First-principles data

formula	space group	case	method	remark	result
Mo2WZrS8	P-6m2	neutral molybdenum vacancy, 36-atom cell	GFN1-xTB (tight binding)	doubtful: it relaxed to a cell whose proportions differ from the given one's by over 8%	mean density of states in a window of roughly ±0.4 eV centred on E_F 0.279 states/eV per atom
In3BiS6	P2_1/m	(010) surface, 3.9 Å film	DFT-HSE06	-	VBM depth below vacuum 6.77 eV
Y6Sb5Se	C2/m	-	MACE-MPA-0 (machine-learned potential)	-	G_H 36.74 GPa; modulus of elasticity (Hill average) 91.27 GPa; VRH Poisson's ratio 0.242; polycrystalline longitudinal elastic wave velocity v_l 4.317 km s⁻¹; aggregate shear-wave velocity V_S 2.519 km s⁻¹; θ_D^el 270.2 K
AgFeZr4	P4/mcc	-	DFT-PBEsol	without LO-TO splitting	highest optical phonon frequency at Γ 268 cm-1
Ni2Ru5	R-3m	(10-11) surface, 11.4 Å film	r2SCAN+SOC	doubtful: it includes the strain energy of another functional's geometry	γ_surf 2.65 J/m^2
AsP3	Pm	sheet, 3 layers	HSE06+D3(BJ)	doubtful	VBM depth below vacuum 5.33 eV
ordered In0.125Al0.875N	Pm	substitutional carbon impurity at the nitrogen site (site 2 of 8), 1 in 16	DD-r2SCANH	doubtful: the k-mesh, or the interpolation on it, may be too coarse	calculated largest gap near E_F 2.640 eV; calculated HOMO-LUMO energy gap ΔE_HL 0.000 eV
Sn2Zn2PAs3	C2	substitutional sulfur impurity at the phosphorus site, 1 in 4	DFT-r2SCAN	doubtful	substitution energy 0.12 eV
AlBaGeF	P4/nmm	neutral copper interstitial, 32-atom cell, from the pure elements	DFT-r2SCAN	-	defect formation enthalpy ΔH_f 1.76 eV
IrTiSi	P31m	neutral antisite titanium on the iridium sublattice, 27-atom cell, from the pure elements	SevenNet-l3i5 (machine-learned potential)	-	defect formation enthalpy ΔH_f 0.08 eV
ZrHfCr2N4	R3m	substitutional tungsten impurity at the chromium site (site 1 of 2), 1 in 8	DFT-HSE06	-	total spin magnetic moment of the cell 16.11 Bohr magnetons; maximum local spin moment 2.501 Bohr magnetons
Bi2Ba4O	I4mm	(100) surface, 5.2 Å film	HISS	-	VBM depth below vacuum 2.46 eV
La3TiPd12	P4/mmm	neutral Pd vacancy (site 5 of 5), 32-atom cell	DFT-r2SCAN	-	average nearest-neighbor outward relaxation at the defect site -0.072 angstrom; largest displacement magnitude among host-lattice atoms 0.251 angstrom
BaAs2Te2Se6	P-1	(110) surface, 13.0 Å film	DFT-r2SCAN	-	EA 3.94 eV
Hf5BN4	I4/m	-	DFT-r2SCAN	-	calculated E_g 0.00 eV
ordered ZrS1.75Se0.25	P3m1	substitutional hafnium impurity at the zirconium site (site 2 of 4), 1 in 12	r2SCAN+D3(BJ)	-	lattice constant a 3.680 angstrom; unit-cell parameter c 23.53 angstrom; mean distance between the dopant and its 6 nearest neighbours 2.593 angstrom; atomic volume change ΔΩ/Ω_0 -0.184 %
Sn2Ni	Fm-3m	neutral antisite tin on the nickel sublattice, 24-atom cell	DFT-HSE06	doubtful	mean density of states in a window of roughly ±0.4 eV centred on E_F 0.401 states/eV per atom
LuGdO3	Pnma	-	HISS	-	maximum local spin moment 6.922 Bohr magnetons
Ti4C2PSe	P-6m2	neutral antisite phosphorus on the selenium sublattice, 32-atom cell, from the pure elements	DFT-HSE06	doubtful: it includes the strain energy of another functional's geometry	defect formation enthalpy ΔH_f 0.41 eV
CaSrBa2Se4	P2/m	-	DFT-HSE06	doubtful	average electron effective mass 0.41 m0
Sn4HfS9Se	-	neutral antisite selenium on the sulfur sublattice (site 3 of 9) in a sheet, 30-atom cell	DFT-PBEsol	-	EA 5.61 eV
YLaS3	P2_1/m	(110) surface, 10.6 Å film	r2SCAN+SOC	doubtful: it includes the strain energy of another functional's geometry	γ_surf 0.76 J/m^2
CdSbO2Cl	P2_1/m	-	DFT-PBEsol	-	aggregate shear-wave velocity V_S 1.850 km s⁻¹; θ_D^el 237.3 K
rock-salt NpSb	-	(001) surface, 9.2 Å film	DFT-r2SCAN	-	work function φ 3.88 eV